Simulation summary

## rhombohedral ferric selenide (Fe₂Se₃) in R3̄c
DFT (PBEsol) results
theoretical band gap: 0.00 eV

## tetragonal CdInAlSe₄ in I4̄
r2SCAN meta-GGA results
formation enthalpy: -0.86 eV/atom

## triclinic C₈H₂₈F₆N₂O₄V₂ in P1̄, P = 2 GPa
DD-r2SCANH results
magnetization M: 0.04 Bohr magnetons per atom

## monoclinic ZrSn₂PtSe₈ in P2/m, P = 1 GPa
HSE06+D3 results
maximum first-shell bond length around selenium: 2.708 Å
relative volume variation: -4.386 %

## orthorhombic PbMg₂O₃ in Immm
r2SCAN meta-GGA results
direction-averaged hole mass m_h (harmonic mean): 0.474 m_0

## spinel Sc₂CdS₄
DFT (PBEsol) results
atomic volume: 21.7 Å³ per atom

## Li2KAsI6 in R-3
MACE-MPA-0 (machine-learned potential) results
remark: without LO-TO splitting
highest Γ-point phonon frequency: 228 cm-1

## cubic Zn₆TiO₈ in Fm3̄m
B1WC results
theoretical band gap: 2.88 eV